Relaxed structures from a DFT study of these cases:
- an O vacancy with added H near the interface of monoclinic HfO2(001) on amorphous SiO2
- an O vacancy near the interface of monoclinic HfO2(001) on amorphous SiO2

They can include metastable forms and reference structures, such as a clean host or a free molecule. Learned potentials proposed many of the starting structures, and made any amorphous part.

A periodic cell (HHf50O177Si39, charge +2, net moment 1 μB), relaxed in r2SCAN:
267
Lattice="11.4649 0 0 0.1224 11.5557 0 0 0 26.6217" pbc="T T T"
O 0.552 4.082 0.032
O 10.507 1.833 0.054
O 2.921 8.645 0.082
O 7.938 8.838 0.103
O 3.498 11.328 0.116
O 6.002 4.158 0.154
O 1.234 6.729 0.204
O 2.781 2.277 0.504
O 0.603 9.291 0.483
O 7.436 0.274 0.597
O 9.627 5.258 0.557
Hf 5.682 11.354 0.66
O 5.553 6.8 0.796
Hf 3.585 6.761 0.898
Hf 10.002 9.002 0.942
Hf 0.757 2.23 1.206
Hf 7.719 4.531 1.173
Hf 9.129 0.786 1.352
Hf 4.579 3.15 1.438
Hf 0.14 5.587 1.572
Hf 2.398 10.078 1.556
O 8.258 2.74 1.699
O 3.535 4.894 1.733
Hf 6.837 7.974 1.668
O 1.186 0.309 1.763
O 5.802 9.682 1.827
O 10.629 7.353 1.988
O 5.409 1.426 2.343
O 7.766 6.128 2.449
O 10.104 10.689 2.371
O 0.892 3.759 2.534
O 3.278 8.317 2.557
O 10.775 1.747 2.698
O 6.238 4.035 2.726
O 8.595 8.658 2.695
O 3.833 10.933 2.798
O 1.622 6.263 2.86
O 8.126 0.59 3.239
O 3.496 2.842 3.242
O 10.339 5.129 3.238
O 1.234 9.73 3.272
O 5.905 7.582 3.485
Hf 0.186 0 3.634
Hf 7.098 2.301 3.64
Hf 2.565 4.63 3.723
Hf 9.485 6.967 3.7
Hf 4.809 9.325 3.75
Hf 3.939 1.021 4.041
Hf 10.824 3.353 4.137
Hf 1.745 7.927 4.139
Hf 8.639 10.313 4.064
Hf 6.286 5.677 4.155
O 1.904 0.782 4.402
O 8.808 3.062 4.447
O 4.287 5.402 4.448
O 6.621 10.063 4.404
O 11.203 7.573 4.562
O 5.84 1.323 5.005
O 10.523 10.548 5.025
O 1.275 3.63 5.104
O 8.192 5.933 5.099
O 3.626 8.245 5.161
O 11.113 1.47 5.305
O 6.555 3.783 5.337
O 8.909 8.395 5.343
O 2.035 6.067 5.427
O 4.342 10.712 5.354
O 3.565 2.014 5.92
O 8.251 11.296 5.894
O 10.46 4.37 5.956
O 5.925 6.568 6.042
O 1.343 8.939 5.967
Hf 1.552 1.733 6.277
Hf 8.439 4.068 6.318
Hf 10.806 8.629 6.332
Hf 6.253 10.964 6.28
Hf 3.899 6.358 6.379
Hf 9.868 0.43 6.683
Hf 5.292 2.747 6.701
Hf 0.73 5.06 6.792
Hf 7.664 7.355 6.764
Hf 3.083 9.646 6.766
O 2.077 11.42 7.023
O 8.922 2.248 7.093
O 4.309 4.519 7.115
O 6.648 9.115 7.059
O 11.269 6.853 7.224
O 6.18 1.046 7.632
O 10.848 10.287 7.64
O 1.624 3.35 7.714
O 8.533 5.656 7.755
O 3.969 7.943 7.773
O 0.057 1.308 7.922
O 4.745 10.527 7.929
O 6.971 3.639 7.97
O 9.305 8.212 7.99
O 2.401 5.919 8.055
O 8.797 0.115 8.483
O 4.29 2.447 8.56
O 11.126 4.714 8.642
O 2.029 9.319 8.634
O 6.638 7.054 8.685
Hf 7.876 1.894 8.884
Hf 5.614 8.813 8.928
Hf 1.051 11.132 8.861
Hf 3.287 4.193 8.955
Hf 10.176 6.527 9.043
Hf 4.663 0.595 9.28
Hf 9.326 9.859 9.318
Hf 0.124 2.885 9.37
Hf 7.058 5.218 9.424
Hf 2.404 7.503 9.49
O 2.662 0.327 9.606
O 7.335 9.611 9.65
O 5.035 4.934 9.839
O 9.596 2.464 9.865
O 0.438 7.125 9.938
O 6.549 0.872 10.23
O 11.24 10.111 10.207
O 2.028 3.106 10.3
O 8.932 5.42 10.401
O 4.354 7.734 10.431
O 0.42 0.978 10.509
O 7.301 3.324 10.528
O 5.072 10.201 10.51
O 2.726 5.573 10.644
O 9.586 8.001 10.659
O 4.292 1.546 11.129
O 8.913 11.023 11.066
O 11.257 3.773 11.299
O 2.041 8.469 11.393
Hf 2.281 1.162 11.528
O 6.676 6.124 11.513
Hf 7.002 10.51 11.549
Hf 9.198 3.669 11.607
Hf 4.661 5.951 11.619
Hf 11.441 8.451 11.636
Hf 10.538 0.097 11.816
Hf 6.099 2.232 11.779
Hf 1.622 4.435 12.004
Hf 3.863 9.36 11.952
O 2.852 10.981 12.169
Hf 8.37 7.083 12.298
O 7.434 8.784 12.28
O 4.932 3.864 12.471
O 10.806 9.957 12.7
O 9.582 1.717 12.792
O 7.165 0.705 12.851
O 2.55 2.835 12.944
O 10.574 7.206 13.044
O 5.387 10.536 13.039
O 0.643 0.805 13.129
O 7.574 3.122 13.059
O 9.411 5.037 13.056
O 3.153 5.542 13.148
O 4.255 7.699 13.151
O 0.584 5.139 13.462
Si 8.192 1.735 13.65
Si 4.027 3.082 13.606
O 4.785 1.597 13.684
Si 10.635 5.757 13.87
Si 3.261 6.832 14.142
O 1.42 10.031 14.153
Si 5.014 0.018 14.259
O 8.191 7.069 14.287
O 1.848 7.55 14.48
Si 0.726 11.48 14.484
O 4.059 3.721 15.048
O 3.847 11.018 15.007
O 10.669 11.233 15.043
O 8.168 1.623 15.259
Si 1.361 8.871 15.273
O 6.13 0.125 15.402
O 10.529 5.53 15.469
O 3.91 6.544 15.552
O 8.779 9.329 15.579
Si 8.221 7.787 15.72
O 11.3 8.749 15.75
O 1.486 0.447 15.756
Si 10.215 9.953 15.964
Si 6.898 1.262 16.254
O 6.735 7.794 16.344
Si 2.824 11.016 16.251
O 5.997 2.596 16.459
Si 4.641 3.473 16.549
O 2.324 9.463 16.459
O 9.093 7.039 16.89
Si 10.323 6.004 17.019
Si 4.022 6.298 17.142
O 4.909 4.924 17.193
O 3.447 2.702 17.297
O 0.201 6.757 17.522
O 10.26 10.44 17.486
O 3.368 0.069 17.577
O 7.263 0.669 17.703
O 4.641 7.648 17.775
Si 6.156 8.231 17.783
O 2.645 6.025 17.921
O 6.384 9.814 17.891
O 10.081 4.833 18.164
Si 3.076 1.502 18.302
O 1.521 1.546 18.682
Si 1.29 6.461 18.68
Si 7.08 10.992 18.747
O 6.81 7.566 19.109
Si 10.104 10.587 19.08
H 5.281 5.503 19.279
O 8.51 10.602 19.412
O 10.708 0.391 19.546
O 4.06 1.658 19.561
Si 10.795 4.457 19.617
O 0.738 5.266 19.622
O 1.51 7.77 19.588
Si 0.398 1.475 19.847
O 11.111 2.896 19.846
O 10.853 9.357 19.829
O 5.989 11.313 19.893
Si 6.242 6.328 19.982
O 7.516 5.427 20.355
Si 0.833 8.945 20.447
O 1.867 10.202 20.44
Si 4.866 0.774 20.646
O 9.917 4.859 20.933
O 1.193 1.068 21.23
O 5.887 1.728 21.449
O 5.491 6.795 21.367
O 3.702 0.07 21.563
Si 8.45 4.982 21.58
Si 2.22 11.303 21.589
O 5.269 4.194 21.913
O 0.628 8.504 22.005
O 7.822 3.568 22.155
Si 6.3 3.007 22.318
Si 5.058 5.704 22.474
O 8.39 6.125 22.767
O 3.562 5.86 23.015
O 1.743 10.643 23.023
Si 0.796 9.339 23.377
O 6.005 5.821 23.79
O 6.069 2.51 23.861
O 10.816 9.783 23.949
Si 7.409 6.549 23.998
O 10.156 0.684 24.294
O 1.662 4.856 24.334
O 7.156 8.118 24.264
O 11.358 2.953 24.377
Si 3.209 5.24 24.471
O 8.304 10.387 24.471
O 3.615 1.382 24.632
O 1.382 8.399 24.57
Si 4.816 2.492 24.85
O 4.046 3.888 24.801
O 10.623 5.414 24.759
Si 9.834 10.747 24.768
Si 0.341 4.362 25.041
Si 11.132 1.588 25.16
Si 7.297 9.392 25.265
O 8.074 5.955 25.387
O 1.151 1.013 25.653
O 3.532 6.244 25.652
O 5.96 10.182 25.684
Si 9.645 6.159 25.79
Si 2.768 1.062 25.972
O 10.115 7.665 26.003
Si 1.424 8.21 26.165
O 5.291 2.001 26.366
O 9.975 10.762 26.399

A periodic cell (HHf50O177Si39, charge +1), relaxed in r2SCAN:
267
Lattice="11.4649 0 0 0.1224 11.5557 0 0 0 26.6217" pbc="T T T"
O 10.473 1.805 0.111
O 0.466 4.07 0.068
O 2.864 8.635 0.084
O 7.902 8.814 0.085
O 3.431 11.322 0.085
O 1.149 6.72 0.194
O 6.163 4.167 0.312
O 2.76 2.302 0.507
O 9.571 5.321 0.467
O 0.571 9.298 0.511
O 7.441 0.231 0.628
O 5.44 7.01 0.739
Hf 5.662 11.4 0.699
Hf 3.535 6.778 0.952
Hf 9.973 9.008 0.963
Hf 0.761 2.227 1.229
Hf 7.763 4.479 1.266
Hf 9.107 0.774 1.411
Hf 4.728 3.195 1.397
Hf 2.394 10.093 1.547
Hf 0.106 5.582 1.579
Hf 6.807 7.977 1.674
O 1.18 0.308 1.773
O 8.302 2.67 1.823
O 3.607 4.898 1.752
O 5.844 9.718 1.887
O 10.602 7.342 1.986
O 5.465 1.441 2.368
O 10.12 10.678 2.392
O 0.901 3.769 2.548
O 7.73 6.16 2.474
O 3.279 8.346 2.562
O 10.805 1.74 2.748
O 8.597 8.664 2.716
O 6.282 4.008 2.837
O 1.655 6.266 2.813
O 3.851 10.963 2.771
O 3.535 2.851 3.231
O 10.292 5.101 3.209
O 8.132 0.549 3.294
O 1.241 9.732 3.271
O 5.869 7.571 3.492
Hf 7.139 2.286 3.701
Hf 2.61 4.616 3.697
Hf 9.479 6.967 3.709
Hf 4.829 9.346 3.748
Hf 0.33 11.553 3.657
Hf 3.967 1.05 4.031
Hf 1.765 7.928 4.127
Hf 8.66 10.293 4.1
Hf 10.853 3.35 4.159
Hf 6.309 5.684 4.18
O 1.932 0.783 4.412
O 8.85 3.032 4.516
O 4.312 5.384 4.483
O 6.647 10.023 4.462
O 11.217 7.554 4.557
O 5.859 1.309 5.043
O 10.544 10.547 5.046
O 1.307 3.634 5.107
O 8.216 5.926 5.122
O 3.643 8.245 5.16
O 11.147 1.468 5.344
O 4.367 10.723 5.349
O 6.598 3.777 5.399
O 2.057 6.078 5.416
O 8.943 8.385 5.375
O 3.593 2.047 5.912
O 1.359 8.973 5.919
O 8.278 11.297 5.932
O 10.496 4.389 5.959
O 5.953 6.595 6.058
Hf 1.59 1.738 6.291
Hf 10.849 8.62 6.341
Hf 6.277 10.962 6.3
Hf 8.479 4.055 6.354
Hf 3.923 6.357 6.38
Hf 9.903 0.415 6.712
Hf 5.316 2.747 6.725
Hf 3.105 9.653 6.743
Hf 0.773 5.062 6.79
Hf 7.699 7.345 6.793
O 8.975 2.238 7.141
O 6.719 9.126 7.11
O 2.143 11.448 7.05
O 4.37 4.535 7.152
O 11.317 6.856 7.236
O 10.883 10.277 7.647
O 6.215 1.05 7.668
O 1.66 3.354 7.726
O 8.58 5.655 7.778
O 4.007 7.959 7.773
O 4.783 10.525 7.94
O 0.104 1.293 7.959
O 7.022 3.629 8.008
O 2.448 5.922 8.047
O 9.354 8.194 8.04
O 8.827 0.082 8.528
O 2.007 9.301 8.509
O 4.285 2.433 8.562
O 11.158 4.708 8.632
O 6.667 7.034 8.692
Hf 7.919 1.875 8.911
Hf 5.673 8.811 8.946
Hf 1.099 11.118 8.883
Hf 3.332 4.214 8.982
Hf 10.24 6.518 9.072
Hf 4.713 0.597 9.299
Hf 0.173 2.894 9.381
Hf 7.114 5.208 9.437
Hf 9.386 9.835 9.356
Hf 2.502 7.56 9.452
O 2.718 0.25 9.694
O 7.401 9.526 9.745
O 9.649 2.439 9.884
O 5.108 4.895 9.879
O 0.536 7.115 9.923
O 11.264 10.13 10.208
O 6.601 0.844 10.266
O 2.042 3.174 10.329
O 8.974 5.386 10.413
O 4.437 7.736 10.404
O 7.344 3.299 10.548
O 5.146 10.236 10.519
O 0.474 0.998 10.555
O 2.839 5.606 10.643
O 9.694 7.922 10.746
O 4.333 1.613 11.11
O 2.119 8.862 11.105
O 8.975 10.964 11.145
O 11.271 3.877 11.271
O 6.731 6.137 11.545
Hf 2.327 1.217 11.551
Hf 9.231 3.636 11.595
Hf 4.728 5.938 11.631
Hf 7.072 10.462 11.609
Hf 0.13 8.272 11.704
Hf 6.145 2.209 11.804
Hf 10.758 11.548 11.828
Hf 3.856 9.482 11.903
Hf 1.584 4.588 12.03
Hf 8.435 7.046 12.385
O 7.552 8.773 12.413
O 3.035 11.155 12.391
O 5.031 3.867 12.517
O 1.479 6.901 12.572
O 11.031 9.857 12.722
O 9.651 1.659 12.814
O 7.213 0.68 12.897
O 2.568 2.899 12.899
O 4.013 7.749 13.033
O 0.705 0.681 13.149
O 7.625 3.088 13.065
O 9.38 4.947 13.103
O 5.471 10.517 13.086
O 10.513 7.09 13.179
O 3.308 5.415 13.287
Si 4.028 3.13 13.584
Si 2.724 6.905 13.596
O 4.801 1.62 13.686
Si 8.259 1.716 13.654
O 0.517 4.791 13.663
Si 10.628 5.598 13.918
Si 5.057 0.043 14.25
O 1.602 9.829 14.284
O 8.145 6.939 14.402
Si 0.837 11.301 14.454
O 3.971 3.616 15.103
O 2.29 7.404 15.09
O 3.951 11.023 15.093
O 10.796 11.05 15.055
O 8.198 1.689 15.285
O 6.176 0.177 15.406
O 10.474 5.401 15.531
Si 1.603 8.804 15.549
O 8.946 9.17 15.602
O 1.533 0.426 15.707
Si 8.3 7.678 15.799
O 11.519 8.659 15.99
Si 10.358 9.817 16.017
Si 6.924 1.311 16.252
Si 2.905 11.127 16.294
O 5.951 2.605 16.54
O 6.838 7.768 16.488
Si 4.631 3.524 16.552
O 2.443 9.608 16.704
O 4.933 5.041 17.047
Si 10.371 5.875 17.05
O 9.197 6.978 17.011
O 3.423 0.363 17.546
O 0.371 6.475 17.54
O 10.267 10.41 17.505
O 3.426 3.048 17.561
O 7.303 0.732 17.713
O 4.585 7.681 17.663
Si 6.118 8.332 17.794
O 6.339 9.91 17.836
O 10.105 4.708 18.186
H 2.736 4.756 18.172
Si 4.526 6.135 18.155
Si 3.054 1.684 18.393
O 2.802 5.719 18.406
O 1.486 1.703 18.74
Si 7.077 11.052 18.725
Si 1.226 6.352 18.881
Si 10.094 10.562 19.084
O 6.649 7.738 19.23
O 8.493 10.605 19.399
O 10.732 0.352 19.551
O 1.508 7.721 19.624
O 4.01 1.741 19.676
Si 10.677 4.378 19.689
O 0.636 5.195 19.813
O 10.841 9.318 19.831
O 5.959 11.361 19.849
Si 0.373 1.462 19.909
Si 6.009 6.407 19.923
O 11.012 2.844 20.015
O 7.193 5.356 20.215
O 1.863 10.167 20.44
Si 0.812 8.932 20.48
Si 4.851 0.779 20.674
O 9.675 4.897 20.834
O 1.204 1.026 21.247
O 5.183 6.694 21.291
O 5.889 1.696 21.482
Si 8.203 5.044 21.463
O 3.704 0.011 21.555
Si 2.224 11.257 21.611
O 5.128 4.122 21.956
O 0.611 8.471 22.016
O 7.69 3.645 22.137
Si 6.217 2.987 22.373
Si 4.917 5.639 22.503
O 8.174 6.298 22.506
O 1.735 10.595 23.023
O 3.452 5.77 23.099
Si 0.754 9.319 23.401
O 5.953 5.868 23.714
O 6.047 2.451 23.892
Si 7.341 6.655 23.881
O 10.765 9.793 23.892
O 7.029 8.195 24.21
O 10.119 0.67 24.315
O 11.16 2.975 24.428
O 1.703 4.568 24.408
O 8.267 10.384 24.475
O 3.52 1.436 24.59
Si 3.188 5.138 24.584
O 1.324 8.389 24.587
O 10.728 5.518 24.733
Si 9.797 10.732 24.779
Si 4.806 2.42 24.913
O 4.175 3.896 24.936
Si 0.291 4.333 25.077
O 8.155 6.04 25.132
Si 11.061 1.589 25.208
Si 7.237 9.415 25.282
O 1.109 1.067 25.651
O 3.419 6.217 25.7
Si 9.656 6.229 25.713
O 5.919 10.218 25.71
Si 2.739 1.094 25.977
O 10.115 7.735 25.97
Si 1.363 8.205 26.192
O 5.216 1.829 26.381
O 9.965 10.732 26.395

A periodic cell (HHf50O177Si39, charge +1), relaxed in r2SCAN:
267
Lattice="11.4649 0 0 0.1224 11.5557 0 0 0 26.6217" pbc="T T T"
O 10.474 1.816 0.116
O 0.481 4.076 0.063
O 2.861 8.638 0.089
O 7.9 8.807 0.086
O 3.431 11.324 0.087
O 1.149 6.725 0.191
O 6.17 4.173 0.31
O 2.759 2.304 0.502
O 9.578 5.32 0.468
O 0.568 9.305 0.518
O 7.434 0.233 0.635
O 5.436 7.015 0.739
Hf 5.655 11.402 0.72
Hf 3.531 6.781 0.955
Hf 9.974 9.011 0.974
Hf 0.763 2.228 1.233
Hf 7.768 4.476 1.272
Hf 9.105 0.771 1.415
Hf 4.734 3.198 1.401
Hf 0.114 5.583 1.583
Hf 2.396 10.095 1.553
O 3.61 4.898 1.748
Hf 6.807 7.972 1.682
O 1.184 0.311 1.776
O 8.303 2.668 1.824
O 5.852 9.717 1.893
O 10.605 7.342 1.987
O 5.467 1.441 2.367
O 10.123 10.677 2.399
O 0.904 3.77 2.548
O 7.733 6.157 2.475
O 3.284 8.347 2.564
O 8.6 8.662 2.718
O 10.807 1.739 2.751
O 6.285 4.006 2.836
O 1.664 6.268 2.807
O 3.862 10.966 2.766
O 3.54 2.852 3.231
O 10.299 5.101 3.21
O 8.134 0.547 3.297
O 1.247 9.735 3.275
O 5.872 7.569 3.496
Hf 7.143 2.285 3.706
Hf 2.613 4.616 3.7
Hf 9.483 6.966 3.714
Hf 0.332 11.554 3.663
Hf 4.833 9.346 3.754
Hf 3.969 1.051 4.036
Hf 1.77 7.928 4.132
Hf 8.664 10.29 4.107
Hf 10.857 3.349 4.162
Hf 6.312 5.681 4.186
O 1.936 0.78 4.414
O 8.854 3.032 4.514
O 4.316 5.383 4.48
O 6.651 10.021 4.464
O 11.222 7.555 4.555
O 5.863 1.307 5.043
O 10.549 10.546 5.05
O 1.312 3.632 5.106
O 8.221 5.925 5.123
O 3.647 8.244 5.161
O 11.152 1.467 5.347
O 4.37 10.723 5.35
O 6.602 3.775 5.398
O 2.059 6.077 5.411
O 8.948 8.384 5.374
O 3.597 2.043 5.912
O 1.364 8.97 5.921
O 8.281 11.293 5.936
O 10.5 4.385 5.96
O 5.956 6.588 6.061
Hf 1.594 1.734 6.296
Hf 10.852 8.619 6.345
Hf 6.28 10.959 6.305
Hf 8.482 4.051 6.357
Hf 3.925 6.354 6.382
Hf 9.908 0.411 6.719
Hf 5.32 2.743 6.729
Hf 3.11 9.65 6.749
Hf 0.778 5.059 6.792
Hf 7.703 7.343 6.797
O 8.978 2.233 7.138
O 4.369 4.528 7.145
O 6.72 9.121 7.108
O 2.15 11.447 7.055
O 11.318 6.851 7.23
O 6.219 1.045 7.667
O 1.664 3.349 7.726
O 10.889 10.273 7.651
O 8.584 5.649 7.778
O 4.011 7.954 7.773
O 4.786 10.52 7.943
O 0.109 1.287 7.964
O 7.025 3.624 8.005
O 2.45 5.92 8.039
O 9.358 8.192 8.037
O 8.833 0.08 8.53
O 2.012 9.299 8.51
O 4.289 2.428 8.563
O 11.166 4.705 8.632
O 6.676 7.033 8.692
Hf 7.921 1.871 8.913
Hf 1.105 11.115 8.893
Hf 3.332 4.21 8.979
Hf 5.678 8.808 8.951
Hf 10.245 6.514 9.07
Hf 4.715 0.592 9.305
Hf 0.178 2.89 9.386
Hf 7.119 5.205 9.439
Hf 9.391 9.831 9.362
Hf 2.507 7.557 9.454
O 2.721 0.243 9.703
O 7.404 9.53 9.741
O 9.653 2.439 9.875
O 5.11 4.896 9.86
O 0.539 7.116 9.914
O 11.271 10.127 10.213
O 6.605 0.839 10.264
O 2.05 3.167 10.331
O 8.981 5.387 10.415
O 4.441 7.732 10.401
O 7.349 3.293 10.547
O 5.151 10.23 10.526
O 0.481 0.996 10.566
O 2.841 5.601 10.627
O 9.699 7.923 10.737
O 4.338 1.598 11.114
O 2.125 8.861 11.106
O 8.982 10.954 11.149
O 11.274 3.869 11.27
O 6.734 6.125 11.525
Hf 2.334 1.216 11.567
Hf 9.235 3.625 11.595
Hf 4.73 5.929 11.617
Hf 7.075 10.456 11.617
Hf 0.134 8.266 11.703
Hf 6.151 2.198 11.807
Hf 10.767 11.538 11.839
Hf 3.86 9.481 11.912
Hf 1.586 4.585 12.031
Hf 8.442 7.031 12.36
O 7.545 8.755 12.397
O 3.038 11.151 12.405
O 5.037 3.86 12.48
O 1.484 6.883 12.547
O 11.025 9.842 12.726
O 9.661 1.657 12.802
O 7.225 0.671 12.893
O 2.578 2.904 12.909
O 4.013 7.744 13.03
O 7.63 3.077 13.067
O 9.385 4.936 13.096
O 5.47 10.523 13.097
O 0.711 0.665 13.169
O 10.519 7.077 13.166
O 3.313 5.407 13.254
Si 4.045 3.151 13.582
Si 2.724 6.891 13.58
O 4.788 1.622 13.694
Si 8.272 1.705 13.651
O 0.518 4.788 13.665
Si 10.627 5.59 13.92
Si 5.044 0.046 14.265
O 1.602 9.803 14.282
O 8.152 6.917 14.369
Si 0.852 11.282 14.473
O 4.076 3.718 15.066
O 2.27 7.364 15.068
O 3.966 11 15.134
O 10.809 11.04 15.074
O 8.237 1.663 15.28
O 6.177 0.204 15.402
O 10.45 5.397 15.531
Si 1.587 8.76 15.537
O 8.945 9.163 15.551
O 1.551 0.381 15.735
Si 8.297 7.677 15.755
O 11.498 8.627 15.965
Si 10.351 9.796 16.01
Si 6.939 1.336 16.238
Si 2.907 11.057 16.332
O 6.826 7.78 16.412
O 6.034 2.67 16.496
Si 4.658 3.526 16.544
O 2.433 9.534 16.697
Si 10.365 5.898 17.046
O 9.162 6.979 16.993
O 4.935 5.004 17.156
O 3.472 2.842 17.39
O 0.346 6.463 17.539
O 10.227 10.339 17.514
O 3.377 0.212 17.65
O 4.596 7.68 17.623
O 7.275 0.744 17.707
Si 6.108 8.315 17.725
O 6.339 9.891 17.82
Si 4.339 6.143 18.139
O 10.007 4.767 18.225
Si 3.045 1.632 18.356
O 2.783 5.899 18.441
O 1.474 1.7 18.706
Si 7.04 11.057 18.704
Si 1.283 6.347 18.849
Si 10.048 10.574 19.084
O 6.679 7.684 19.154
H 7.838 5.328 19.307
O 8.45 10.638 19.401
O 10.7 0.377 19.487
O 1.357 7.739 19.632
O 3.98 1.758 19.66
Si 10.713 4.394 19.67
O 0.631 5.209 19.801
O 5.91 11.354 19.821
Si 0.357 1.468 19.861
Si 5.881 6.458 19.851
O 10.742 9.364 19.914
O 10.987 2.85 19.98
O 7.274 5.371 20.104
O 1.793 10.163 20.447
Si 0.728 8.933 20.5
Si 4.8 0.771 20.642
O 9.677 4.893 20.834
O 1.159 1.033 21.221
O 5.35 6.682 21.351
O 3.657 0.009 21.531
O 5.852 1.676 21.466
Si 8.265 5.008 21.54
Si 2.172 11.262 21.593
O 5.157 4.135 21.926
O 0.562 8.48 22.048
O 7.67 3.618 22.094
Si 6.186 2.953 22.358
Si 4.948 5.628 22.531
O 8.126 6.283 22.502
O 1.701 10.62 23.024
O 3.475 5.783 23.087
Si 0.734 9.337 23.413
O 5.959 5.829 23.767
O 6.038 2.449 23.882
Si 7.322 6.657 23.916
O 10.75 9.807 23.927
O 7.011 8.196 24.217
O 10.094 0.687 24.331
O 11.169 2.978 24.427
O 1.701 4.591 24.386
O 8.251 10.388 24.487
O 3.517 1.434 24.591
Si 3.188 5.149 24.576
O 1.322 8.41 24.594
O 10.729 5.518 24.728
Si 9.778 10.747 24.798
Si 4.797 2.42 24.915
O 4.17 3.898 24.907
Si 0.3 4.338 25.075
O 8.174 6.04 25.128
Si 11.058 1.595 25.213
Si 7.225 9.419 25.297
O 1.104 1.063 25.65
O 3.424 6.22 25.695
Si 9.672 6.233 25.722
O 5.906 10.216 25.724
Si 2.734 1.091 25.978
O 10.121 7.74 25.974
Si 1.359 8.214 26.195
O 5.218 1.839 26.379
O 9.948 10.745 26.413
